Calculated properties

compound, functional, remark, E_form(In_Rh) with respect to InH3(g) − 3/2 H2(g) and solid Rh [eV], ΔE_seg (this site minus the equivalent site at 4.5 Å depth) [eV]
In substituting for one Rh atom 0.7 Å beneath the stepped Rh(211) surface, r2SCAN+rVV10 on rescaled rev-vdW-DF2 geometries, the same calculation in rev-vdW-DF2 missed its lab check on pure metals; the slab may have a lower magnetic state, -3.93, -1.65